First-principles data

a vacancy of O at the 180° domain wall on (010) in polar orthorhombic (Pca21) Hf0.5Zr0.5O2, with the tetragonal pattern reversed and the polar layers in register, which is locally Pbca, cations ordered in planes that alternate along c, charge +1, defect at (0.25, 0.75, 0.25) of the non-polar parent's cell, 3-fold O site, one defect per 53 Å² of wall, wall moving with oxygen crossing the cation plane; r2SCAN+rVV10 (remark: not checked against measurements); activation energy for motion of an equal area of pristine domain wall: 0.743 eV
O replacing N at the 180° (21-30) DW in wurtzite-phase AlN, IDB* inversion domain boundary, kinks every 2½ unit cells, wall step by motion of these kinks, defect charge +1, 1 defect per 82 Å² of wall; r2SCAN+rVV10 (remark: not checked against measurements); activation energy for motion of an equal area of pristine domain wall: 1.025 eV
Nb in place of Hf at the 180° domain wall on (010) in polar orthorhombic (Pca21) HfO2, with the tetragonal pattern kept and the polar layers in register, charge +1, defect at (0, 0, 0) of the non-polar parent's cell, one defect per 53 Å² of wall, wall moving with oxygen staying in its cation tetrahedron; HSE06 on r2SCAN+rVV10 geometries (remark: not checked against measurements); activation energy for motion of an equal area of pristine domain wall: 0.254 eV
Hf replacing Al at the 180° (10-10) DW in wurtzite-phase AlN, IDB* zigzag wall, q = +1, 185 Å² of wall per defect, wall kept planar as it moves; HSE06 on r2SCAN+rVV10 geometries (remark: not checked against measurements); activation energy for motion of an equal area of pristine domain wall: 5.947 eV
Y in place of Hf at the head-to-tail 90° domain wall on (011) in polar orthorhombic (Pca21) HfO2, a twin that exchanges b and c, by the operation (a,c,b), charge -1, defect at (0.5, 0.5, 0) of the non-polar parent's cell, one defect per 74 Å² of wall, wall moving with oxygen staying in its cation tetrahedron; LDA on r2SCAN+rVV10 geometries (remark: not checked against measurements); activation energy for motion of an equal area of pristine domain wall: 0.088 eV
polar orthorhombic Pca2₁ ZrO2 with Y on an Zr site paired with a vacant O site at the 180° domain wall on (100), with the tetragonal pattern reversed and the polar layers in register, charge +1, defect at (0, 0, 0) and (-0.25, -0.25, 0.25) of the non-polar parent's cell, 3-fold O site, one defect per 51 Å² of wall, wall moving with oxygen crossing the cation plane; LDA on r2SCAN+rVV10 geometries (remark: not checked against measurements); activation energy for motion of an equal area of pristine domain wall: 0.103 eV
polar orthorhombic Pca2₁ Hf0.5Zr0.5O2 with Y on an Hf site paired with a vacant O site at the 180° domain wall on (010), tetragonal displacement pattern kept, polar layers unshifted, cations ordered on alternate (001) planes, +1 charge state, defect at (x, y, z) = (0, 0, 0) and (0.25, -0.25, -0.25) of the nonpolar parent cell, 3-fold O site, areal defect density 1/(53 Å²) on the wall, which moves with no O leaving its cation tetrahedron; HSE06 on r2SCAN+rVV10 geometries (remark: not checked against measurements); activation energy for motion of an equal area of pristine domain wall: 0.145 eV
polar orthorhombic Pca2₁ HfO2 with Al on an Hf site paired with a vacant O site at the 180° domain wall on (010), for a complex in the +1 charge state at (0, 0, 0) and (0.25, -0.25, 0.25) of the nonpolar parent cell, one per 53 Å² of wall, 3-fold oxygen site, tetragonal distortion inverted, polar layers in registry, Pbca-like wall advancing as O moves through the cation plane; PBEsol on r2SCAN+rVV10 geometries (remark: not checked against measurements); activation energy for motion of an equal area of pristine domain wall: 0.806 eV
Al in place of Hf paired with a vacancy of O at the 180° domain wall on (100) in polar orthorhombic (Pca21) Hf0.5Zr0.5O2, with the tetragonal pattern kept and the polar layers in register, cations ordered in planes that alternate along c, charge +1, defect at (0, 0, 0) and (0.25, -0.25, 0.25) of the non-polar parent's cell, 3-fold O site, one defect per 51 Å² of wall, wall moving with oxygen staying in its cation tetrahedron; PBEsol on r2SCAN+rVV10 geometries (remark: not checked against measurements; depends on the cell's width); activation energy for motion of an equal area of pristine domain wall: 0.294 eV
Mg replacing Al at the 180° (21-30) DW in wurtzite-phase AlN, IDB* inversion domain boundary, kinks every 2½ unit cells, wall step by motion of these kinks, defect charge -1, 1 defect per 123 Å² of wall; r2SCAN+rVV10 (remark: not checked against measurements); activation energy for motion of an equal area of pristine domain wall: 1.518 eV
polar orthorhombic Pca2₁ HfO2 with La on an Hf site paired with a vacant O site at the 180° domain wall on (010), for a complex in the +1 charge state at (0, 0, 0) and (0.25, -0.25, -0.25) of the nonpolar parent cell, one per 53 Å² of wall, 3-fold oxygen site, tetragonal distortion inverted, polar layers in registry, Pbca-like wall advancing as O moves through the cation plane; r2SCAN+rVV10 (remark: not checked against measurements); activation energy for motion of an equal area of pristine domain wall: 0.826 eV
polar orthorhombic Pca2₁ Hf0.5Zr0.5O2 with Si on an Hf site paired with a vacant O site at the 180° domain wall on (010), tetragonal displacement pattern kept, polar layers unshifted, cations ordered on alternate (001) planes, 0 charge state, defect at (x, y, z) = (0, 0, 0) and (0.25, -0.25, 0.25) of the nonpolar parent cell, 3-fold O site, areal defect density 1/(53 Å²) on the wall, which moves with no O leaving its cation tetrahedron; PBEsol on r2SCAN+rVV10 geometries (remark: not checked against measurements); activation energy for motion of an equal area of pristine domain wall: 0.127 eV